Crystal, System, Method, Remark, d_min(O–Zn) [angstrom], Longest O–Zn bond length [angstrom]
"fluorinated w-ZnO(10-10), 11.9 F nm⁻²", "surface O atom (bonded to 4 Zn; 1.5 Å below the adsorbate-free surface's top heavy atom) beside reacted SiHCl3 (split into Cl2HSi (on O) and Cl (on Zn)), surface coverage 0.75 nm⁻²", r2SCAN+rVV10, "the surface is metastable, as it has a lower form; other products may be lower", 1.90, 2.06